First-principles data

HSE06 run on Si₂CN₄ (Aea2), +1% (001) biaxial strain finished: computed band gap = 5.78 eV